First-principles data

| Crystal | System | Method | Remark | Result |
|---|---|---|---|---|
| amorphous In-Ga-O with In:Ga = 3:1 | O atom (of a hydroxyl; neighbours Ga at 1.95 Å (which has 3 O), In at 2.16 Å (5 O); H at 1.015 Å; 1.02 Å from the defect) at interstitial H (charge -1; as a hydroxyl; nearest metals Ga at 2.3 Å, In at 2.4 Å, Ga at 2.6 Å, In at 2.6 Å and In at 3.4 Å) | r²SCAN | such values missed their lab check; a learned potential made the glass; it may ionize in a larger cell; metals trap two of the electrons, and in HSE06 such forms are almost never as stable as charge +1 | oxygen-17 quadrupolar coupling C_Q 4.94 MHz; electric-field-gradient (EFG) asymmetry η 0.40 |
| wurtzite Al₀.₆₇Sc₀.₃₃N(0001) thin-film capacitor with its top and bottom Pt(111) electrodes shorted together | t = 8 cation planes, chain-ordered alloy with zigzag chains of the less abundant cation, fcc Pt lattice-matched to the film by strain, abrupt single-domain model, 1 ML Al replacing the outermost electrode plane at the top interface, P toward the top interface | r2SCAN+rVV10 | not checked against measurements; an electrode reconstructed | out-of-plane zero-field polarization of the structure at the film center, relative to the layered hexagonal phase 103.9 μC cm⁻²; D at the film center 102.7 μC cm⁻²; strain normal to the interface at the film's mid-thickness, taking bulk with the same in-plane lattice as zero -0.2 % |
| amorphous Ga-Zn oxide (Ga:Zn = 1:5) | Zn atom (bonded to 4 O; 3.20 Å from the defect) at interstitial H (charge -1; as H on metal; nearest metals Zn at 1.7 Å, Zn at 1.8 Å, Zn at 2.9 Å, Zn at 3.0 Å and Ga at 3.1 Å) | r²SCAN | not checked against measurements; a learned potential made the glass; usually not the lowest form at this charge; without the cell's charged background, about 0.2 eV higher per unit of positive charge; with the core hole its sign may differ | Zn 1s BE shift (initial state only) vs. mean Zn BE of the defect-free film -0.05 eV; Zn 1s binding energy shift without final-state effects, relative to the same atom in the absence of the defect 0.07 eV |
| platinum interfacial diffusion at the coincidence-lattice interface of Cu(111) against Ta-terminated WC-type TaN(0001) | 4:3 supercell match, relative rotation 30°, with the strain (-0.6% and -0.6%) applied to TaN | r²SCAN | this method missed its lab check; an idealized interface | excess energy of Pt on a substitutional site over the most favorable Pt configuration there 0.00 eV; energy of substitutional Pt paired with an Cu-site vacancy, relative to the lowest-energy Pt state there 0.51 eV |